First-principles data

At the DLPNO-CCSD(T)/CBS//B3LYP-D4 plus ωB97M-V/SMD solvation level, aqueous Si-Cl bond hydrolysis in the halogen-etched Si model cluster Si(SiH3)3-Cl (1 M etchant, no further explicit water, direct path not via an adduct) (remark: this method missed its lab check; the change with temperature is unreliable) shows a log10 k (Eyring, per bond, k in s⁻¹, 80 °C, pure water) of -4.8 and a log10 k (Eyring, per bond, k in s⁻¹, 160 °C, pure water) of -2.3.
At the r2SCAN-D4/SMD//B3LYP-D4 level, aqueous-phase scission of the tin–oxygen bond in SnF3-OSn(OH)3 (a molecular model for SnO2) by the F⁻ ion (extra explicit waters: 3, etchant: 1 M, path: new group binds to the metal first) (remark: this method missed its lab check; the change with temperature is unreliable; rough, as its top isn't a saddle; the metal has fewer neighbors than in many solids, so may react far more easily than its film; the metal may hold too few waters; ωB97M-V's barriers on metals are below measured ones; forms with a further bridge, which can be much lower, were left out) shows a log10 k (Eyring, per bond, k in s⁻¹, 80 °C, 1 M etchant) of 0.8.
At the DLPNO-CCSD(T)/CBS//B3LYP-D4 plus ωB97M-V/SMD solvation level, the wet-etch step in which aqueous NH2O⁻ cleaves the SiC or SiCO model cluster Si(OH)F2-CH2SiH3 at the Si-C bond (with 3 extra explicit water molecules and 1 M etchant, via an associative route) (remark: this method missed its lab check; the change with temperature is unreliable) shows a log10 k (Eyring, per bond, k in s⁻¹, 80 °C, 1 M etchant) of -5.8.
At the PBE0-D3(BJ)/SMD//B3LYP-D4 level, the aqueous cleavage of the Si-H bond of SiH(SiH3)(OH)-H (a cluster model of silicon) by F⁻ (3 further explicit waters, etchant at 1 mol/L, associative path) (remark: this method missed its lab check; the change with temperature is unreliable) shows a log10 k (Eyring, per bond, k in s⁻¹, 80 °C, 1 M etchant) of -0.1.